Computed values

Task: estimate the HSE06 result for Ho2Fe6BC3 (P-6m2) (remark: doubtful: it includes the strain energy of another functional's geometry).
Answer: ΔH_mix relative to HoFe3B2 (P6/mmm) and HoFe3C2 (P6/mmm) 96.57 meV per atom